Calculated properties

Calculations on a Ba0.5Pb0.5Zr0.5Sn0.5O3/LaLuO3 heterostructure on a (001) Ba0.5Pb0.5Zr0.5Sn0.5O3 substrate with a dielectric-dependent hybrid + SOC (remark: this method failed a lab check: barrier for electrons) yield a conduction band offset Ec(LaLuO3) − Ec(Ba0.5Pb0.5Zr0.5Sn0.5O3) of 2.284 eV.
Calculations on the Hf2Ga3–diamond (001) interface with r²SCAN with HSE06 band edges (remark: this method failed its lab check) yield a barrier height ΦBn of 3.91 eV and a barrier height ΦBp of 1.38 eV.
With HSE06 with r²SCAN's spin-orbit shift, we obtain for WSeS on MoTe2 a calculated Eg(MoTe2) of 1.367 eV and a calculated Eg(WSeS) of 1.904 eV.
Calculations on Pbam Y4C5(110) on C2/c ZnSiO3(110) with r²SCAN+rVV10 with HSE06 band edges (remark: this method failed a lab check: a barrier's change between two metals on one substrate) yield a barrier height ΦBn of 1.08 eV and a barrier height ΦBp of 4.47 eV.
Calculations on an InxAl1−xAs (x = 0.1875)/Ge heterostructure on a (110) Ge substrate with HSE06 + SOC (remark: this method failed a lab check: barrier for electrons) yield a conduction band offset Ec(Ge) − Ec(In0.1875Al0.8125As) of -0.083 eV.
With r²SCAN+rVV10, we obtain for Ccce AuSn4(001) on P6/mmm BaAg5(0001) a work of separation of 1.41 J m-2, a smallest cross-interface atomic separation of 2.72 Å and a contact potential difference (CPD) of 1.40 eV.
With HSE06 + SOC, we obtain for GaAs/Zn0.6875Mg0.3125Se on GaAs(110) (remark: this method failed a lab check: barrier for electrons) a conduction band offset Ec(Zn0.6875Mg0.3125Se) − Ec(GaAs) of 0.124 eV.
With r²SCAN+rVV10, we obtain for orthorhombic Pd7Se4 (010) on cubic AlP (100) (remark: this method failed a lab check: work of separation) a work of separation of 2.24 J m-2.
Calculations on TiO2 (101) (I41/amd) on tetragonal ZnF2 (100) with r²SCAN+rVV10 yield a work of separation of 0.84 J m-2, a smallest cross-interface atomic separation of 1.87 Å and an interface dipole of -0.21 eV.
Calculations on amorphous SiO2/largely crystalline HfO2 with an oxide layer of 50% P and 50% W with r²SCAN with HSE06's opening (remark: a learned potential made the glass) yield a calculated slab Eg of 3.658 eV.
Calculations on monoclinic NbAs2 (001) on orthorhombic K2S3 (110) with r²SCAN+rVV10 (remark: this method failed a lab check: work of separation) yield a work of separation of 1.55 J m-2.
Calculations on monoclinic LaNbO4 (22-1) on tetragonal Zn3P2 (101) with r²SCAN+rVV10 yield a work of separation of 0.86 J m-2, a smallest cross-interface atomic separation of 2.07 Å and an interface dipole of -0.81 eV.
With HSE06 + SOC, we obtain for a ZnSe/ZnxMg1−xS (x = 0.0625) heterostructure on a (001) MgS substrate a conduction band offset Ec(Zn0.0625Mg0.9375S) − Ec(ZnSe) of 0.503 eV, a valence band offset Ev(ZnSe) − Ev(Zn0.0625Mg0.9375S) of 1.559 eV, a calculated Eg(ZnSe) of 2.323 eV and a calculated Eg(Zn0.0625Mg0.9375S) of 4.385 eV.
With r²SCAN with HSE06 band edges, we obtain for Pt2Te3 on ZnO(0001) (remark: this method failed its lab check) a barrier height ΦBn of -0.41 eV and a barrier height ΦBp of 2.91 eV.
With dielectric-dependent PBE0, we obtain for the interface between amorphous Ta2Ti2O9 and GaSb (remark: a learned potential made the glass; this method failed its lab check) a calculated insulator bandgap Eg of 5.151 eV.
Calculations on Fm-3m Co2FeSi(111) on P63/mmc MoTe2(0001) with r²SCAN+rVV10 with HSE06 band edges (remark: this method failed a lab check: a barrier's change between two metals on one substrate) yield a barrier height ΦBn of 0.40 eV and a barrier height ΦBp of 0.81 eV.